With r²SCAN on r²SCAN+rVV10 geometries, we obtain for a free-standing (101)-oriented anatase TiO₂ film (I41/amd, 6 cation layers thick) (dopants in the second cation layer: 1 Hf for Ti in a bare 2×1 cell of 39 Å²) (remark: not checked against measurements) a solution energy (taking up monoclinic HfO2 and giving off rutile TiO2) of 0.468 eV per Hf and a doping-induced shift of the dopant-side vacuum level relative to the far-side vacuum level of 0.10 eV.